{"compound": "TiF3 adsorbed on Al-terminated Al3Ti(110)", "method": "optB88-vdW//rev-vdW-DF2", "remark": "the same calculation in rev-vdW-DF2 missed its lab check", "adsorption energy E_ads (negative = bound) [eV]": -2.55, "formation energy w.r.t. Ti(s) + HF(g) + H2(g) [eV]": -6.01}
{"compound": "cyclo[CH(SiCl3)CHCHCHCH] adsorbed on Ni-terminated δ-Ni2Si(100) (axes b < a < c)", "method": "rev-vdW-DF2", "remark": "this method missed its lab check", "adsorption energy E_ads (negative = bound) [eV]": -2.21, "formation energy (gas-phase reference states: HCl, SiH4, CH4, H2) [eV]": 1.23}